First-principles data

Within PBEsol (partly with r²SCAN force constants) + T-matrix and Boltzmann transport, a Ti_C center in 3C-silicon carbide (space group F-43m, no. 216) (charge +1, 1 unpaired electron, Ti relaxed off the site, like an interstitial beside a vacancy, no free-carrier scattering) (remark: the same calculation in r2SCAN missed its lab check on dopants that give free carriers; the defect's scattering is probably a little low; leaves out scattering by the defect's spin or reorientation; may not be converged in the phonon mesh; rough, as it's largely extrapolated to long waves; from a small supercell, whose images affect the defect strongly; sensitive to a small gap between the defect's levels) is found to have a lattice thermal conductivity at 300 K (1e21 defects/cm³) of 69.7 W/(m K).